Simulation summary

formula	space group	functional	result
Mg4ZnS5	I-4m2	DFT (PBEsol)	reciprocal of the direction-averaged inverse hole effective mass 0.731 m₀; Hill-averaged shear modulus GH 20.41 GPa; isotropic Young's modulus in the Voigt–Reuss–Hill (VRH) scheme 55.17 GPa; elastic stiffness coefficient c11 97.46 GPa; elastic stiffness coefficient c12 33.34 GPa
Rb4Br2IClF4	#38	HSE06 hybrid DFT	calculated minimum direct energy gap 3.532 eV; reciprocal of the direction-averaged inverse hole effective mass 2.277 m₀
HgLiKS2	#119	HSE06 hybrid DFT	ΔEf -0.93 eV/atom
Mo2Zn	P-3m1	HSE06 hybrid DFT	Debye temperature from elastic wave velocities 399.9 K